Simulation summary

- hydroxylated α-cristobalite SiO2(101) (single silanols, 4.9 OH/nm²), Fe atom (in C8H17FeN2; bonded to 2 N, and to 2 O of the surface) of the adsorbed product of the step O-H* + Fe(iPr-amd)2 → O-Fe(iPr-amd)* + HiPr-amd (iPr-amd = N,N'-diisopropylacetamidinato), surface concentration Γ = 0.61 nm⁻²: PBEsol ΔSCF on r2SCAN+rVV10 geometries (remark: not checked against measurements; the product may have lower forms; less sure, as electrons probably drifted into a level that the hole pulls down; about the mean of a spin-split line; functionals disagree widely; less sure for a transition metal in a compound) core-level Fe 2p3/2 binding-energy shift (relative to Fe bonded to 5 C in gaseous Fe(CO)5) -2.04 eV